Calculated properties

With DFT-r2SCAN, we obtain for Ta-doped Σ7 (321)[-111] symmetric tilt grain boundary in fcc Ir (solute swapped for an Ir atom 2.0 Å from the plane of the boundary, one per 0.83 nm² of boundary area) (remark: this method missed its lab check) a dopant or impurity segregation energy, bulk Ir substitutional site as zero (negative if trapped) of -0.16 eV.